First-principles data

With PBEsol (partly with r²SCAN force constants) + T-matrix and Boltzmann transport, we obtain for the point defect Ge_Zn in GaInZnO₄ (R3m) (ordered approximant, net defect charge +2 e, 1×10²⁶ defects/m³, e-ph scattering omitted) (remark: the same calculation in r2SCAN missed its lab check on dopants that give free carriers; the defect's scattering is probably a little low; the real, disordered material conducts heat much less well) an average defect scattering rate of 1 THz phonons from the force-constant difference alone of 0.46 ns⁻¹ and an average defect scattering rate of 1.5 THz phonons from the force-constant difference alone of 3.8 ns⁻¹.